First-principles data

ScSI in Pmmn
functional: r²SCAN
density-of-states mass of the electrons: 6.22 mₑ
electron mass in the lightest direction: 1.15 mₑ
electron mass in the heaviest direction: 4.97 mₑ
electrons' distance to the next band at their edge: 0.67 eV
density-of-states mass of the holes: 0.62 mₑ
hole mass in the lightest direction: 0.23 mₑ

Sr3ZnSb2O9 in P-3m1
functional: r²SCAN
density-of-states mass of the electrons: 0.24 mₑ
electron mass in the lightest direction: 0.24 mₑ
electron mass in the heaviest direction: 0.26 mₑ
electrons' distance to the next band at their edge: 4.42 eV
density-of-states mass of the holes: 6.36 mₑ
hole mass in the lightest direction: 1.38 mₑ

ZrAg2TeO6 in R-3, No. 148
functional: r²SCAN
density-of-states mass of the electrons: 0.36 mₑ
electron mass in the lightest direction: 0.36 mₑ
electron mass in the heaviest direction: 0.38 mₑ
electrons' distance to the next band at their edge: 2.06 eV
density-of-states mass of the holes: 8.01 mₑ
hole mass in the lightest direction: 2.26 mₑ

In2MgSrO5 in Cmcm, No. 63
functional: r²SCAN
density-of-states mass of the electrons: 0.30 mₑ
electron mass in the lightest direction: 0.29 mₑ
electron mass in the heaviest direction: 0.32 mₑ
electrons' distance to the next band at their edge: 1.53 eV
density-of-states mass of the holes: 6.98 mₑ
hole mass in the lightest direction: 1.85 mₑ

rock-salt CdS in Fm-3m
functional: r²SCAN
density-of-states mass of the electrons: 0.51 mₑ
electron mass in the lightest direction: 0.235 mₑ
electron mass in the heaviest direction: 0.235 mₑ
electrons' distance to the next band at their edge: 5.00 eV
density-of-states mass of the holes: 10.348 mₑ
hole mass in the lightest direction: 0.517 mₑ
experiment: CdS (phase not stated): electron mass = 0.2 m_e (isotropic); CdS (wurtzite, P63mc): hole mass = 0.8 m_e

AlTeI in P21/c, No. 14
functional: r²SCAN
density-of-states mass of the electrons: 2.72 mₑ
electron mass in the lightest direction: 0.62 mₑ
electron mass in the heaviest direction: 3.82 mₑ
electrons' distance to the next band at their edge: 0.08 eV
density-of-states mass of the holes: 2.12 mₑ
hole mass in the lightest direction: 1.21 mₑ

InZn2CuSe4 in I-4, No. 82
functional: r²SCAN
density-of-states mass of the electrons: 0.09 mₑ
electron mass in the lightest direction: 0.10 mₑ
electron mass in the heaviest direction: 0.10 mₑ
electrons' distance to the next band at their edge: 1.86 eV
density-of-states mass of the holes: 1.85 mₑ
hole mass in the lightest direction: 0.88 mₑ

Ga2MgGe2O8 in Cmce, No. 64
functional: r²SCAN
density-of-states mass of the electrons: 0.30 mₑ
electron mass in the lightest direction: 0.27 mₑ
electron mass in the heaviest direction: 0.33 mₑ
electrons' distance to the next band at their edge: 3.34 eV
density-of-states mass of the holes: 9.45 mₑ
hole mass in the lightest direction: 0.90 mₑ

HgICl in Pmmn
functional: r²SCAN+D4
density-of-states mass of the electrons: 0.25 mₑ
electrons' least distance to the next band, among the states near their edge: 1.21 eV
electron mass in the lightest direction: 0.18 mₑ
electron mass in the heaviest direction: 0.32 mₑ
electrons' distance to the next band at their edge: 1.37 eV
density-of-states mass of the holes: 2.36 mₑ

WHgBa2O6 in R-3, No. 148
functional: r²SCAN
density-of-states mass of the electrons: 0.89 mₑ
electron mass in the lightest direction: 0.43 mₑ
electron mass in the heaviest direction: 0.44 mₑ
electrons' distance to the next band at their edge: 0.84 eV
density-of-states mass of the holes: 5.12 mₑ
hole mass in the lightest direction: 0.81 mₑ

BiBrCl2 in Immm, No. 71
functional: r²SCAN+D4
density-of-states mass of the electrons: 1.64 mₑ
electrons' least distance to the next band, among the states near their edge: 2.15 eV
electron mass in the lightest direction: 0.06 mₑ
electrons' distance to the next band at their edge: 2.31 eV
density-of-states mass of the holes: 3.17 mₑ
holes' least distance to the next band, among the states near their edge: 0.35 eV

PtMnBr6 in R-3, No. 148
functional: r²SCAN+U+rVV10
density-of-states mass of the electrons: 4.14 mₑ
electrons' least distance to the next band, among the states near their edge: 0.01 eV
electron mass in the lightest direction: 1.92 mₑ
electron mass in the heaviest direction: 3.31 mₑ
electrons' distance to the next band at their edge: 0.12 eV
density-of-states mass of the holes: 6.60 mₑ

SnI2 in C2/m, No. 12
functional: r²SCAN
density-of-states mass of the electrons: 0.80 mₑ
electron mass in the lightest direction: 0.12 mₑ
electron mass in the heaviest direction: 3.38 mₑ
electrons' distance to the next band at their edge: 0.88 eV
density-of-states mass of the holes: 1.10 mₑ
hole mass in the lightest direction: 0.33 mₑ

SnCaI4 in Pmm2, No. 25
functional: r²SCAN
density-of-states mass of the electrons: 1.16 mₑ
electron mass in the lightest direction: 0.10 mₑ
electron mass in the heaviest direction: 26.21 mₑ
electrons' distance to the next band at their edge: 1.33 eV
density-of-states mass of the holes: 0.97 mₑ
hole mass in the lightest direction: 0.39 mₑ

NbGa2SbO8 in P2, No. 3
functional: r²SCAN
density-of-states mass of the electrons: 0.72 mₑ
electron mass in the lightest direction: 0.43 mₑ
electron mass in the heaviest direction: 1.26 mₑ
electrons' distance to the next band at their edge: 0.77 eV
density-of-states mass of the holes: 13.58 mₑ
hole mass in the lightest direction: 2.61 mₑ

NbFeBa2O6 in P4/mmm, No. 123
functional: r²SCAN
density-of-states mass of the electrons: 6.26 mₑ
electron mass in the lightest direction: 1.70 mₑ
electrons' distance to the next band at their edge: 0.30 eV
density-of-states mass of the holes: 3.60 mₑ
hole mass in the lightest direction: 0.41 mₑ
hole mass in the heaviest direction: 6.58 mₑ